Simulation summary

When the etch step (*Si)2SnF2 → the surface without it + SnF2(g) (SnF2 leaving; once the site has reacted with 1 F2; Sn in place of the reacting Si atom) on Si(100)(2×1) with two F atoms per dimer (one on each Si) (simulation cell of 1.18 nm²) is calculated with r²SCAN+rVV10 (remark: the saddle covers only a later part of the step; the saddle may be that of another motion), the μ⊥(TS) − μ⊥(initial surface) per cell, positive toward the vacuum is 0.70 e Å and the net charge on the reacting Sn atom at the transition state from Hirshfeld population analysis is 0.62 e.